Relaxed structures from a DFT study of interstitial Na in Ge4SeS3 (P-1)

They can include metastable forms and reference structures, such as a clean host or a free molecule. Learned potentials proposed many of the starting structures, and made any amorphous part.

A periodic cell (Ge72NaS54Se18, atomic moments summing to 0.6 μB), relaxed in r2SCAN+rVV10:
145
Lattice="6.8548 8.5378 -10.6638 6.9353 8.5062 10.6651 10.3842 -8.4173 -10.6642" pbc="T T T"
Ge 17.38 1.193 -19.969
S 14.895 -1.587 -17.565
Se 17.775 0.886 -17.519
Ge 14.631 1.125 -17.393
Ge 16.511 1.868 -14.599
Ge 13.091 4.742 -14.607
Ge 18.869 4.757 -14.616
Ge 14.246 -0.781 -14.515
Se 13.22 2.226 -14.361
S 15.455 5.086 -14.298
S 21.238 5.125 -14.298
S 16.633 -0.529 -14.233
S 11.571 -3.418 -12.305
S 18.363 5.074 -12.254
S 13.765 -0.571 -12.187
S 10.302 2.232 -12.232
S 16.085 2.267 -12.215
S 12.578 5.046 -12.239
Ge 11.373 -1.013 -11.957
Ge 13.714 1.864 -11.867
Ge 10.192 4.646 -11.93
Ge 15.98 4.681 -11.933
Ge 18.318 7.503 -11.895
Ge 12.553 7.449 -11.843
Ge 12.825 -4.482 -9.351
Ge 9.358 -1.68 -9.423
Ge 15.097 -1.652 -9.369
Ge 11.666 1.137 -9.371
Ge 8.138 4.003 -9.418
Ge 13.874 4.01 -9.416
Ge 19.613 4.054 -9.441
Ge 10.345 6.779 -9.449
Ge 18.558 9.62 -9.36
Ge 17.405 1.156 -9.33
Ge 16.216 6.767 -9.321
Ge 21.904 6.901 -9.26
S 10.459 -4.881 -9.087
S 12.725 -2.063 -9.079
S 9.292 0.741 -9.093
S 11.514 3.541 -9.08
S 17.269 3.57 -9.065
S 8.034 6.348 -9.095
S 13.785 6.412 -9.071
S 19.45 6.456 -9.133
S 10.324 9.22 -9.064
S 16.164 9.207 -9.077
S 21.893 9.358 -9.129
S 15.029 0.757 -9.042
S 10.993 6.329 -7.054
S 7.584 -4.906 -7.017
S 6.502 0.556 -7.032
S 12.173 0.727 -7.004
S 16.636 6.411 -6.999
Se 9.81 -2.041 -6.929
Se 8.602 3.566 -6.912
Se 14.357 3.599 -6.921
Se 20.092 3.602 -6.921
Se 13.223 9.236 -6.895
Se 19.014 9.258 -6.878
Ge 6.646 -1.852 -6.773
Ge 9.954 -4.607 -6.708
Ge 12.309 -1.669 -6.708
Ge 8.835 0.995 -6.724
Ge 14.528 1.086 -6.673
Ge 5.233 3.167 -6.708
Ge 11.117 3.946 -6.714
Ge 16.843 4.048 -6.7
Ge 13.358 6.711 -6.702
Ge 19.168 6.719 -6.724
Ge 15.744 9.594 -6.71
Ge 9.851 9.683 -6.703
Na 8.348 6.67 -6.384
Ge 5.861 5.385 -5.684
Ge 16.638 1.863 -3.962
Ge 18.845 4.635 -4.032
Ge 15.445 7.542 -3.969
Ge 8.465 -1.049 -3.905
Ge 14.263 -1.003 -3.916
Ge 5.14 1.826 -3.855
Ge 10.863 1.861 -3.93
Ge 13.098 4.615 -3.94
Ge 11.864 10.316 -3.899
Ge 17.65 10.338 -3.935
Ge 14.236 13.22 -3.922
Ge 9.667 7.537 -3.794
Se 5.203 -0.671 -3.685
Se 10.98 -0.665 -3.727
Se 15.617 5.015 -3.734
Se 4.118 5.069 -3.745
Se 8.636 10.647 -3.69
Se 14.378 10.684 -3.703
S 13.237 2.221 -3.648
S 19.02 2.256 -3.645
Ge 7.436 4.436 -3.622
Se 9.864 4.973 -3.608
S 11.997 7.899 -3.593
S 17.803 7.934 -3.646
S 16.602 13.599 -3.612
S 7.528 2.073 -3.505
S 13.842 -0.605 -1.552
S 16.157 2.212 -1.604
S 12.741 5.019 -1.554
S 14.95 7.864 -1.6
S 13.746 13.505 -1.555
S 8.099 -0.719 -1.517
S 2.293 -0.635 -1.527
S 10.432 2.124 -1.535
S 4.582 2.184 -1.52
S 9.162 7.865 -1.493
S 11.465 10.727 -1.52
S 6.94 5.016 -1.377
Ge 13.765 1.818 -1.274
Ge 11.355 13.153 -1.276
Ge 2.166 1.789 -1.248
Ge 16.128 4.614 -1.242
Ge 12.597 7.438 -1.239
Ge 6.779 7.485 -1.208
Ge 9.1 10.312 -1.194
Ge 14.87 10.286 -1.222
Ge 8.063 1.668 -1.126
Ge 10.408 4.524 -1.095
Ge 4.581 4.569 -1.139
Ge 13.728 15.918 -1.108
Ge 5.844 1.072 1.296
Ge 14.052 3.921 1.316
Ge 10.515 6.752 1.313
Ge 12.816 9.576 1.267
Ge 8.245 3.893 1.364
S 13.914 6.362 1.527
S 5.844 3.507 1.633
S 11.644 3.511 1.602
S 8.142 6.318 1.632
S 10.439 9.168 1.643
S 12.683 11.983 1.664
S 2.957 3.544 3.658
S 8.767 3.471 3.702
S 7.519 9.118 3.68
Se 5.204 6.366 3.77
Se 11.033 6.353 3.772
Ge 5.32 3.84 3.985
Ge 11.145 3.829 3.97
Ge 7.71 6.725 3.985
Ge 9.868 9.495 3.997
Ge 9.607 7.464 6.771
Se 6.388 7.771 7.003

A periodic cell (Ge72NaS54Se18, atomic moments summing to 0.6 μB), relaxed in r2SCAN+rVV10:
145
Lattice="6.8548 8.5378 -10.6638 6.9353 8.5062 10.6651 10.3842 -8.4173 -10.6642" pbc="T T T"
Ge 17.376 1.199 -19.968
S 14.891 -1.587 -17.57
Se 17.774 0.888 -17.526
Ge 14.62 1.126 -17.377
Ge 16.523 1.866 -14.613
Ge 13.085 4.746 -14.602
Ge 18.865 4.762 -14.603
Ge 14.244 -0.779 -14.511
Se 13.227 2.225 -14.364
S 15.458 5.078 -14.308
S 21.24 5.115 -14.304
S 16.637 -0.53 -14.241
S 11.576 -3.421 -12.301
S 13.766 -0.578 -12.177
S 10.311 2.228 -12.24
S 16.092 2.258 -12.23
S 12.578 5.048 -12.229
S 18.359 5.069 -12.235
Ge 11.37 -1.017 -11.952
Ge 13.717 1.854 -11.868
Ge 10.189 4.643 -11.937
Ge 15.971 4.678 -11.939
Ge 12.552 7.449 -11.852
Ge 18.318 7.493 -11.883
Ge 9.35 -1.684 -9.409
Ge 15.092 -1.656 -9.374
Ge 11.66 1.141 -9.365
Ge 8.139 4.008 -9.424
Ge 13.871 4.015 -9.421
Ge 19.615 4.048 -9.442
Ge 10.351 6.789 -9.445
Ge 18.551 9.625 -9.358
Ge 12.827 -4.482 -9.338
Ge 17.407 1.16 -9.335
Ge 16.206 6.778 -9.332
Ge 21.9 6.916 -9.27
S 19.455 6.449 -9.15
S 10.461 -4.876 -9.077
S 12.719 -2.062 -9.06
S 9.285 0.742 -9.077
S 15.031 0.75 -9.059
S 11.507 3.55 -9.079
S 17.266 3.573 -9.055
S 8.04 6.349 -9.1
S 13.785 6.414 -9.089
S 10.314 9.231 -9.054
S 16.149 9.219 -9.059
S 21.881 9.372 -9.113
S 11 6.336 -7.056
S 7.588 -4.91 -7.004
S 6.491 0.58 -7.015
S 12.167 0.732 -6.995
S 16.624 6.415 -7.005
Se 9.81 -2.047 -6.927
Se 8.601 3.574 -6.92
Se 14.35 3.598 -6.92
Se 20.094 3.601 -6.923
Se 13.214 9.244 -6.895
Se 19.008 9.255 -6.877
Ge 9.957 -4.61 -6.697
Ge 6.624 -1.824 -6.736
Ge 12.3 -1.665 -6.688
Ge 8.831 1.011 -6.703
Ge 14.53 1.08 -6.683
Ge 5.232 3.181 -6.708
Ge 11.115 3.955 -6.711
Ge 16.831 4.056 -6.689
Ge 13.369 6.715 -6.712
Ge 19.161 6.712 -6.735
Ge 15.73 9.605 -6.691
Ge 9.845 9.69 -6.691
Na 8.362 6.693 -6.394
Ge 5.879 5.401 -5.698
Ge 18.858 4.64 -4.036
Ge 15.44 7.55 -3.953
Ge 8.476 -1.059 -3.92
Ge 14.27 -1.014 -3.924
Ge 5.134 1.826 -3.858
Ge 10.856 1.86 -3.92
Ge 16.632 1.872 -3.95
Ge 13.109 4.611 -3.949
Ge 11.878 10.306 -3.921
Ge 17.659 10.335 -3.948
Ge 14.233 13.216 -3.919
Ge 9.667 7.546 -3.791
Se 5.212 -0.678 -3.703
Se 10.987 -0.672 -3.725
Se 15.622 5.019 -3.729
Se 4.131 5.067 -3.749
Se 8.644 10.644 -3.693
Se 14.387 10.679 -3.709
S 13.237 2.217 -3.65
S 19.02 2.26 -3.649
Ge 7.438 4.422 -3.638
Se 9.863 4.973 -3.619
S 12.004 7.893 -3.603
S 17.803 7.935 -3.646
S 16.606 13.586 -3.626
S 7.53 2.06 -3.516
S 13.846 -0.617 -1.555
S 16.156 2.214 -1.585
S 12.74 5.018 -1.561
S 14.948 7.865 -1.578
S 8.103 -0.729 -1.526
S 2.309 -0.642 -1.549
S 10.423 2.124 -1.522
S 4.59 2.175 -1.513
S 9.165 7.856 -1.482
S 11.48 10.711 -1.539
S 13.749 13.504 -1.547
S 6.95 5.006 -1.39
Ge 2.17 1.779 -1.254
Ge 13.76 1.81 -1.275
Ge 11.358 13.137 -1.278
Ge 16.13 4.616 -1.233
Ge 12.588 7.435 -1.244
Ge 6.778 7.473 -1.211
Ge 9.11 10.299 -1.193
Ge 14.875 10.286 -1.219
Ge 8.051 1.661 -1.133
Ge 10.402 4.524 -1.102
Ge 4.584 4.56 -1.141
Ge 13.736 15.92 -1.125
Ge 5.841 1.078 1.291
Ge 14.055 3.928 1.328
Ge 10.511 6.751 1.31
Ge 12.828 9.569 1.272
Ge 8.247 3.897 1.365
S 5.842 3.506 1.616
S 11.644 3.516 1.6
S 8.134 6.32 1.647
S 13.9 6.373 1.56
S 10.444 9.166 1.625
S 12.68 11.982 1.663
S 2.958 3.548 3.675
S 8.763 3.48 3.708
S 7.519 9.123 3.68
Se 5.201 6.361 3.767
Se 11.023 6.363 3.776
Ge 5.326 3.835 3.977
Ge 11.146 3.832 3.971
Ge 7.699 6.733 4.003
Ge 9.871 9.487 3.986
Ge 9.623 7.448 6.744
Se 6.387 7.775 6.996

A periodic cell (Ge32NaS24Se8, charge +1), relaxed in HSE06:
65
Lattice="2.3529 -11.3034 -0.0003 -11.5463 -0.0593 -0.0006 -3.515 2.8268 -10.6645" pbc="T T T"
Ge -1.112 -7.363 -9.551
Ge -5.741 1.072 -9.606
Ge -6.919 -7.354 -9.504
Ge -13.696 -1.953 -9.46
Ge -10.311 -4.643 -9.362
Ge -4.58 -4.599 -9.44
Ge -8.015 -1.779 -9.414
Ge -11.297 0.979 -9.425
S -13.673 0.491 -9.289
S -4.564 -2.231 -9.159
S -9.221 -7.908 -9.112
S -3.466 -7.823 -9.119
S -12.709 -5.03 -9.078
S -6.966 -4.95 -9.089
S -10.386 -2.223 -9.081
S -8.08 0.648 -9.115
S -4.946 0.451 -7.354
Se -0.456 -7.869 -7.126
S -4.06 -4.927 -7.068
Se -6.442 -7.748 -7.009
S -9.781 -5.056 -7.027
S -10.867 0.593 -7.048
Ge -2.537 0.843 -7.02
Se -1.719 -2.157 -6.937
Se -7.497 -2.112 -6.938
Ge -4.047 -7.229 -6.808
Ge -4.943 -1.858 -6.811
Ge -8.511 1.013 -6.756
Ge -9.563 -7.457 -6.75
Ge -1.645 -4.692 -6.717
Ge -7.417 -4.644 -6.715
Ge -10.732 -1.813 -6.717
Na -2.371 -9.041 -5.619
Ge -11.084 -3.915 -3.963
Ge -5.337 -3.825 -3.965
Ge -8.852 -1.115 -3.951
Ge -3.063 -1.08 -3.957
Ge -9.932 -9.558 -3.927
Ge -7.725 -6.761 -3.948
Se -12.102 -0.781 -3.762
Ge -1.975 -6.697 -3.707
Se -10.989 -6.448 -3.693
Se -5.203 -6.36 -3.744
S -8.713 -3.52 -3.651
S -2.955 -3.475 -3.687
Se -6.351 -0.67 -3.678
Ge -4.277 -9.455 -3.583
S -7.568 -9.163 -3.646
S -1.899 -9.052 -3.163
S -8.069 -6.343 -1.587
S -5.784 -3.539 -1.601
S -0.036 -3.503 -1.62
S -9.26 -0.673 -1.604
S -3.435 -0.736 -1.564
S 1.226 -9.167 -1.538
S -4.79 -9.086 -1.36
S -2.399 -6.192 -1.449
Ge -7.171 -9.571 -1.275
Ge -8.176 -3.923 -1.317
Ge -2.443 -3.779 -1.324
Ge -11.605 -1.16 -1.287
Ge -10.427 -6.808 -1.231
Ge -4.804 -6.615 -1.218
Ge -5.812 -1.134 -1.227
Ge -1.084 -9.679 -0.921

A periodic cell (Ge32NaS24Se8, net moment 1 μB), relaxed in HSE06 with forces of up to 0.10 eV/Å left:
65
Lattice="2.3529 -11.3034 -0.0003 -11.5463 -0.0593 -0.0006 -3.515 2.8268 -10.6645" pbc="T T T"
Ge -8.017 -1.718 -9.488
Ge -2.339 -1.655 -9.504
Ge -5.755 1.136 -9.516
Ge -1.086 -7.355 -9.352
Ge -10.241 -4.639 -9.428
Ge -4.525 -4.523 -9.448
Ge -6.813 -7.393 -9.336
S -8.113 0.682 -9.313
Ge -11.545 1.118 -9.292
S -6.883 -4.946 -9.162
S -4.691 -2.107 -9.157
S -13.993 0.712 -9.228
S -9.224 -7.745 -9.14
S -3.478 -7.742 -9.117
S -12.643 -5.003 -9.088
S -10.409 -2.212 -9.106
S -5.271 0.729 -7.2
S -9.663 -5.009 -7.091
S -4.028 -4.913 -7.102
Se -7.576 -2.06 -7.004
Se -1.871 -2.039 -7.002
Se -0.554 -7.717 -6.896
Se -6.411 -7.647 -6.887
S -11.664 1.122 -6.937
Ge -3.938 -7.289 -6.755
Ge -7.311 -4.668 -6.794
Ge -1.689 -4.567 -6.751
Ge -10.961 -2.554 -6.827
Ge -5.088 -1.618 -6.802
Ge -2.779 1.055 -6.792
Ge -9.526 -7.517 -6.75
Na -7.912 1.001 -6.537
Ge -10.321 -0.367 -5.69
Ge -3.075 -1.058 -4.054
Ge -7.623 -6.764 -3.982
Ge -1.904 -6.692 -3.987
Ge -5.294 -3.811 -3.996
Ge -4.077 -9.496 -3.881
Ge -9.878 -9.395 -3.898
Ge -10.982 -3.861 -3.917
Se -10.925 -6.364 -3.75
Se -5.124 -6.35 -3.787
Se -11.996 -0.647 -3.769
S -2.901 -3.437 -3.725
Ge -8.629 -1.264 -3.693
Se -6.208 -0.73 -3.699
S -7.498 -9.155 -3.616
S -1.746 -9.088 -3.631
S -8.581 -3.633 -3.591
S -4.573 -9.128 -1.581
S 1.182 -9.084 -1.566
S -8.011 -6.382 -1.582
S -2.3 -6.234 -1.625
S -5.68 -3.598 -1.601
S 0.02 -3.47 -1.586
S -3.306 -0.63 -1.638
Ge -2.409 -3.822 -1.356
S -9.097 -0.717 -1.436
Ge -6.934 -9.552 -1.257
Ge -1.194 -9.534 -1.272
Ge -4.662 -6.689 -1.28
Ge -10.396 -6.735 -1.246
Ge -8.061 -3.991 -1.237
Ge -11.456 -1.157 -1.064
Ge -5.596 -1.221 -0.969

A periodic cell (Ge32NaS24Se8, charge -1), relaxed in HSE06:
65
Lattice="2.3529 -11.3034 -0.0003 -11.5463 -0.0593 -0.0006 -3.515 2.8268 -10.6645" pbc="T T T"
Ge -8.055 -1.724 -9.45
Ge -2.384 -1.623 -9.456
Ge -5.776 1.134 -9.489
Ge -6.804 -7.411 -9.355
Ge -10.173 -4.661 -9.413
Ge -4.484 -4.524 -9.417
Ge -1.067 -7.334 -9.342
S -8.158 0.688 -9.294
Ge -11.592 1.083 -9.312
S -9.21 -7.778 -9.156
S -6.843 -4.961 -9.195
S -14.057 0.741 -9.229
S -3.468 -7.729 -9.119
S -12.579 -4.978 -9.055
S -10.411 -2.263 -9.07
S -4.733 -2.103 -9.149
S -5.301 0.74 -7.185
S -9.538 -5.089 -7.119
S -4.022 -4.89 -7.105
Se -7.601 -2.091 -6.986
Se -1.974 -1.959 -6.957
S -11.705 1.065 -6.992
Se -0.529 -7.686 -6.895
Se -6.412 -7.648 -6.904
Ge -9.476 -7.551 -6.76
Ge -3.929 -7.236 -6.772
Ge -7.21 -4.719 -6.817
Ge -11.07 -2.627 -6.776
Ge -5.122 -1.607 -6.789
Ge -2.748 1.075 -6.787
Ge -1.541 -4.475 -6.723
Na -7.921 1.005 -6.503
Ge -10.279 -0.427 -5.762
Ge -3.069 -1.047 -4.076
Ge -7.63 -6.759 -3.963
Ge -1.913 -6.674 -3.997
Ge -5.301 -3.797 -4.001
Ge -4.096 -9.489 -3.884
Ge -9.866 -9.382 -3.921
Ge -10.944 -3.849 -3.917
Se -10.931 -6.35 -3.752
Se -5.126 -6.333 -3.796
Se -12.006 -0.619 -3.803
S -2.906 -3.424 -3.724
Ge -8.665 -1.331 -3.736
Se -6.256 -0.723 -3.694
S -7.495 -9.151 -3.613
S -1.761 -9.077 -3.634
S -8.546 -3.703 -3.552
S -4.579 -9.117 -1.582
S 1.176 -9.074 -1.58
S -7.999 -6.424 -1.568
S -2.301 -6.217 -1.636
S -5.673 -3.595 -1.595
S 0.02 -3.44 -1.588
S -3.326 -0.614 -1.64
S -9.124 -0.725 -1.478
Ge -2.408 -3.803 -1.358
Ge -6.941 -9.55 -1.257
Ge -1.199 -9.524 -1.276
Ge -4.663 -6.676 -1.276
Ge -10.398 -6.733 -1.244
Ge -8.043 -4.032 -1.2
Ge -11.485 -1.12 -1.142
Ge -5.606 -1.222 -0.944

A periodic cell (Ge32NaS24Se8, charge +1), relaxed in DD-RSH-CAM:
65
Lattice="2.3529 -11.3034 -0.0003 -11.5463 -0.0593 -0.0006 -3.515 2.8268 -10.6645" pbc="T T T"
Ge -1.114 -7.361 -9.561
Ge -5.741 1.071 -9.616
Ge -6.924 -7.354 -9.516
Ge -13.696 -1.953 -9.469
Ge -10.312 -4.644 -9.367
Ge -4.578 -4.597 -9.446
Ge -8.017 -1.779 -9.421
Ge -11.295 0.976 -9.432
S -13.673 0.491 -9.296
S -4.565 -2.228 -9.162
S -9.226 -7.911 -9.114
S -3.47 -7.821 -9.124
S -12.711 -5.026 -9.082
S -6.967 -4.948 -9.093
S -10.389 -2.222 -9.083
S -8.083 0.648 -9.12
S -4.943 0.453 -7.357
Se -0.46 -7.868 -7.127
S -4.061 -4.925 -7.067
Se -6.446 -7.746 -7.013
S -9.781 -5.057 -7.026
S -10.868 0.592 -7.047
Ge -2.531 0.841 -7.021
Se -1.722 -2.154 -6.936
Se -7.5 -2.107 -6.937
Ge -4.047 -7.23 -6.804
Ge -4.94 -1.857 -6.807
Ge -8.509 1.012 -6.754
Ge -9.563 -7.46 -6.745
Ge -1.643 -4.693 -6.712
Ge -7.416 -4.645 -6.712
Ge -10.73 -1.814 -6.711
Na -2.365 -9.047 -5.618
Ge -7.727 -6.76 -3.952
Ge -11.086 -3.915 -3.967
Ge -5.338 -3.824 -3.968
Ge -8.853 -1.113 -3.956
Ge -3.064 -1.079 -3.962
Ge -9.933 -9.557 -3.93
Se -12.098 -0.784 -3.76
Ge -1.979 -6.696 -3.708
Se -10.987 -6.452 -3.694
Se -5.199 -6.363 -3.745
S -8.714 -3.519 -3.651
S -2.955 -3.475 -3.69
Se -6.347 -0.672 -3.68
Ge -4.282 -9.454 -3.582
S -7.567 -9.162 -3.647
S -1.902 -9.051 -3.161
S -8.065 -6.342 -1.584
S -5.781 -3.543 -1.597
S -0.036 -3.505 -1.617
S -9.256 -0.672 -1.601
S -3.432 -0.737 -1.561
S 1.229 -9.168 -1.533
S -4.79 -9.086 -1.352
S -2.396 -6.192 -1.444
Ge -7.173 -9.569 -1.268
Ge -8.176 -3.922 -1.312
Ge -2.446 -3.777 -1.319
Ge -11.602 -1.161 -1.278
Ge -10.424 -6.808 -1.223
Ge -4.804 -6.614 -1.208
Ge -5.811 -1.136 -1.219
Ge -1.085 -9.677 -0.911

A periodic cell (Ge32NaS24Se8, net moment 1 μB), relaxed in DD-RSH-CAM with forces of up to 0.12 eV/Å left:
65
Lattice="2.3529 -11.3034 -0.0003 -11.5463 -0.0593 -0.0006 -3.515 2.8268 -10.6645" pbc="T T T"
Ge -4.521 -4.524 -9.457
Ge -8.019 -1.72 -9.496
Ge -2.339 -1.654 -9.514
Ge -5.753 1.137 -9.524
Ge -1.087 -7.354 -9.358
Ge -10.239 -4.641 -9.436
Ge -6.815 -7.395 -9.345
S -8.114 0.684 -9.315
Ge -11.543 1.119 -9.296
S -6.881 -4.948 -9.167
S -4.693 -2.108 -9.159
S -13.992 0.715 -9.231
S -9.228 -7.742 -9.142
S -3.481 -7.741 -9.119
S -12.642 -5.001 -9.093
S -10.411 -2.213 -9.11
S -5.266 0.729 -7.204
S -9.66 -5.007 -7.089
S -4.026 -4.916 -7.104
Se -7.577 -2.059 -7.004
Se -1.873 -2.03 -7.002
Se -6.415 -7.653 -6.889
Se -0.556 -7.71 -6.894
S -11.663 1.124 -6.934
Ge -7.304 -4.673 -6.792
Ge -10.96 -2.569 -6.826
Ge -5.083 -1.619 -6.798
Ge -2.772 1.055 -6.787
Ge -9.523 -7.521 -6.745
Ge -3.937 -7.291 -6.749
Ge -1.683 -4.564 -6.748
Na -7.904 1.001 -6.546
Ge -10.308 -0.371 -5.682
Ge -3.08 -1.055 -4.059
Ge -7.627 -6.763 -3.987
Ge -1.909 -6.689 -3.992
Ge -5.295 -3.809 -4
Ge -4.082 -9.49 -3.882
Ge -9.882 -9.393 -3.897
Ge -10.986 -3.859 -3.919
Se -10.926 -6.366 -3.751
Se -5.122 -6.352 -3.789
Se -11.996 -0.649 -3.764
S -2.901 -3.436 -3.729
Ge -8.632 -1.27 -3.69
Se -6.21 -0.732 -3.705
S -7.501 -9.154 -3.616
S -1.749 -9.086 -3.63
S -8.581 -3.638 -3.595
S -4.573 -9.128 -1.576
S 1.181 -9.084 -1.559
S -8.009 -6.384 -1.579
S -2.299 -6.232 -1.623
S -5.681 -3.599 -1.598
S 0.019 -3.471 -1.581
S -3.308 -0.627 -1.635
Ge -2.412 -3.82 -1.353
S -9.095 -0.717 -1.432
Ge -6.936 -9.551 -1.252
Ge -1.197 -9.531 -1.264
Ge -4.662 -6.688 -1.271
Ge -10.396 -6.734 -1.236
Ge -8.063 -3.992 -1.232
Ge -11.459 -1.156 -1.05
Ge -5.598 -1.219 -0.959

A periodic cell (Ge32NaS24Se8, charge -1), relaxed in DD-RSH-CAM:
65
Lattice="2.3529 -11.3034 -0.0003 -11.5463 -0.0593 -0.0006 -3.515 2.8268 -10.6645" pbc="T T T"
Ge -8.055 -1.723 -9.457
Ge -2.385 -1.623 -9.465
Ge -5.774 1.135 -9.495
Ge -6.805 -7.411 -9.364
Ge -10.173 -4.664 -9.42
Ge -4.483 -4.526 -9.424
Ge -1.068 -7.334 -9.347
S -8.159 0.691 -9.297
Ge -11.592 1.087 -9.316
S -9.212 -7.773 -9.16
S -6.844 -4.961 -9.199
S -4.736 -2.103 -9.151
S -14.057 0.742 -9.232
S -3.471 -7.727 -9.122
S -12.582 -4.978 -9.062
S -10.413 -2.262 -9.076
S -5.295 0.741 -7.188
S -9.537 -5.087 -7.118
S -4.022 -4.89 -7.106
Se -7.603 -2.091 -6.984
Se -1.972 -1.961 -6.955
S -11.705 1.069 -6.99
Se -6.417 -7.653 -6.904
Se -0.532 -7.684 -6.892
Ge -9.473 -7.553 -6.757
Ge -3.927 -7.238 -6.768
Ge -7.204 -4.724 -6.813
Ge -11.064 -2.638 -6.776
Ge -5.118 -1.607 -6.784
Ge -2.743 1.073 -6.783
Ge -1.541 -4.486 -6.72
Na -7.912 1.006 -6.51
Ge -10.267 -0.419 -5.749
Ge -3.073 -1.046 -4.082
Ge -7.633 -6.757 -3.968
Ge -1.919 -6.671 -4.002
Ge -5.305 -3.794 -4.005
Ge -4.098 -9.483 -3.884
Ge -9.87 -9.375 -3.922
Ge -10.948 -3.849 -3.92
Se -10.931 -6.354 -3.755
Se -5.123 -6.334 -3.797
Se -12.003 -0.618 -3.797
S -2.907 -3.425 -3.725
Ge -8.664 -1.341 -3.73
Se -6.256 -0.723 -3.702
S -7.497 -9.15 -3.613
S -1.761 -9.075 -3.634
S -8.547 -3.711 -3.557
S -4.578 -9.118 -1.577
S 1.175 -9.074 -1.575
S -7.996 -6.424 -1.565
S -2.299 -6.217 -1.632
S -5.673 -3.596 -1.591
S 0.02 -3.439 -1.584
S -3.328 -0.614 -1.637
S -9.123 -0.725 -1.475
Ge -2.41 -3.802 -1.355
Ge -6.943 -9.547 -1.253
Ge -1.201 -9.523 -1.27
Ge -4.662 -6.675 -1.268
Ge -10.398 -6.731 -1.238
Ge -8.045 -4.03 -1.197
Ge -11.487 -1.118 -1.129
Ge -5.611 -1.221 -0.937
